According to r2SCAN+D3(BJ), HfZr<sub>2</sub>S<sub>6</sub> (P-31m) (at the lattice parameters of HfTi<sub>2</sub>S<sub>6</sub>) has a bulk modulus B of 66 GPa.
According to SevenNet-0 (machine-learned potential), Ag<sub>2</sub>CuSiSe<sub>4</sub> (I-42m) has a bulk modulus B of 51 GPa.
At the DFT (PBEsol) level, Cs<sub>4</sub>Au<sub>2</sub>PAs (Amm2) shows a bulk modulus B of 18 GPa.
According to DFT (PBEsol), Hg<sub>5</sub>ZnSTe<sub>5</sub> (P3m1) has a bulk modulus B of 44 GPa.
According to r2SCAN meta-GGA, CaPtPd<sub>2</sub> (P4/mmm) has a bulk modulus B of 127 GPa.
At the r2SCAN meta-GGA level, B2 MgLa (Pm-3m) shows a bulk modulus B of 34 GPa.
According to DFT (PBEsol), CdSc<sub>2</sub>SnO<sub>6</sub> (R3) has a bulk modulus B of 167 GPa.
According to PET-OMat-S (machine-learned potential), Nb<sub>2</sub>Ru<sub>5</sub>Ni (Pmmm) has a bulk modulus B of 249 GPa.
According to DFT (PBEsol), Y2Zn2Cu (C2/m) (on the lattice of La2Zn2Cu) has a bulk modulus B of 44 GPa.
According to PET-OMat-S (machine-learned potential), HfO2 (Pca21) has a bulk modulus B of 206 GPa. Measurements on HfO2 (PbCl2 type, Pnma) find a bulk modulus of 340 GPa.
At the DFT (PBEsol) level, SrPtBr6 (R-3) (on the lattice of SrNiBr6) shows a bulk modulus B of 41 GPa.
According to DFT (PBEsol), Ba1 Bi1 Na1 O6 Ti1 (F$\bar{4}$3m, No. 216) has a bulk modulus B of 148 GPa.
According to AM05, RbScTe<sub>2</sub> (R-3m) has a bulk modulus B of 30 GPa.
At the PET-OMat-S (machine-learned potential) level, K<sub>3</sub>In<sub>2</sub>Br<sub>5</sub> (I4/mmm) shows a bulk modulus B of 15 GPa.
According to DFT (PBEsol), W<sub>2</sub>MoAl<sub>7</sub>Co (Cm) has a bulk modulus B of 164 GPa.
At the PET-OMAD-S (machine-learned potential) level, Sc3BiTe2 (Immm) shows a bulk modulus B of 73 GPa.
At the SevenNet-0+D3(BJ) (machine-learned potential) level, La<sub>2</sub>ScAlO<sub>6</sub> (C2/m) shows a bulk modulus B of 164 GPa.
At the PET-OMat-S (machine-learned potential) level, Zr<sub>4</sub>WMn<sub>5</sub> (P4/mmm) shows a bulk modulus B of 150 GPa.
At the r2SCAN meta-GGA level, Ti<sub>2</sub>CoPd<sub>2</sub>Si<sub>4</sub> (P-3m1) (at the lattice parameters of Ti<sub>2</sub>CoNi<sub>2</sub>Si<sub>4</sub>) shows a bulk modulus B of 251 GPa.
At the r2SCAN meta-GGA level, Co<sub>2</sub>Sn<sub>3</sub>Pb (Pn-3m) shows a bulk modulus B of 99 GPa.
According to PET-OMat-S (machine-learned potential), Pb<sub>2</sub>MgMoO<sub>6</sub> (C2/m) has a bulk modulus B of 125 GPa.
According to DFT (PBEsol), HgBe<sub>2</sub>Te<sub>3</sub> (Imm2) has a bulk modulus B of 53 GPa.
According to r2SCAN meta-GGA, CrRuGa (P3m1) has a bulk modulus B of 179 GPa.
At the r2SCAN meta-GGA level, V<sub>2</sub>PdAu (P4/mmm) shows a bulk modulus B of 207 GPa.
At the PET-OMat-S (machine-learned potential) level, WTa<sub>2</sub>VC<sub>3</sub> (R3m) shows a bulk modulus B of 276 GPa.
According to MACE-MPA-0 (machine-learned potential), CsCoBr<sub>3</sub> (P6<sub>3</sub>/mmc) has a bulk modulus B of 11 GPa.
At the MACE-MPA-0 (machine-learned potential) level, NbMoCu<sub>2</sub>Al<sub>4</sub> (C222) shows a bulk modulus B of 147 GPa.
According to PET-OMAD-S (machine-learned potential), Mg<sub>5</sub>Cd (Amm2) has a bulk modulus B of 39 GPa.
According to SevenNet-0 (machine-learned potential), ordered Rb<sub>0.8</sub>K<sub>0.2</sub>H (R-3m) has a bulk modulus B of 15 GPa.
At the EAM (force field) level, Pt<sub>4</sub>PdNi<sub>5</sub> (P4/mmm) shows a bulk modulus B of 201 GPa.
At the MACE-MPA-0 (machine-learned potential) level, Co<sub>3</sub>Ni (R-3m) shows a bulk modulus B of 205 GPa.
According to DFT (PBEsol), YTeS (Cm) has a bulk modulus B of 50 GPa.